First-principles data

LDA on r2SCAN+rVV10 geometries predicts that a slab model of the orthorhombic Pca21 HfO<sub>2</sub> (011) surface (free-standing, 8 cation layers) (polar axis along c, each face with 1 × (2 N substituted for 3 O) per 37 Å² surface cell) (remark: not checked against measurements) has a vacuum level offset ΔE<sub>vac</sub> (positive polar face minus negative polar face) of -0.61 eV. GGA-PBEsol predicts that the band of the bend of OH bonded to Si and Zr (one mode per cell) at the reacting site after the step O-SiMe3* + ZrCl4 → O-ZrCl3* + SiMe3Cl (earlier: SiMe3(NMe2) binds at O-H and loses NMe2 as HNMe2) on α-cristobalite SiO<sub>2</sub>(101) slab bearing 4.9 single silanols (≡Si-OH) per square nanometer of surface (computational cell 1.6 nm² in area) (remark: not checked against measurements; the product may have lower forms) has a per-cell infrared absorption intensity for light polarized normal to the surface of 110 km/mol.